Calculated properties

Formula, Symmetry, Method, ΔE relative to Pmc21 [meV/atom]
Cd2SeTe, "P3m1, #156", bond-order (force field), 12.74